When Cd₂CsPb₂Rb₃ [No. 6] is calculated with r2SCAN shifted to the HSE06 gap, the index of refraction at 49° to the a-axis for a wavelength of 589 nm is 3.82, the index of refraction along b at a wavelength of 589 nm is 3.94 and the index of refraction at 589 nm for light polarized 33° from the c-axis is 2.20.
We ran r2SCAN+rVV10 shifted to the HSE06 gap on Cs₂Na₂P₂S₆ [No. 12] and found that its refractive index at 589 nm for light polarized nearly perpendicular to the ab plane is 1.93, its index of refraction at 10° to the a-axis for a wavelength of 589 nm is 2.00 and its index of refraction along b at a wavelength of 589 nm is 2.04.